DFT results

With B3LYP-D4/C-PCM with no outer waters, we obtain for [Pb(NO3)(H2O)4]+ in aqueous media (roughly square pyramidal, singlet, ligand bound by 1 O; ligand, in any protonation state: nitrate) a Pb-O(ligand) coordination bond length of 2.593 Å, a distance from Pb to the nearest coordinated water oxygen of 2.582 Å and a longest Pb–water bond distance of 2.607 Å.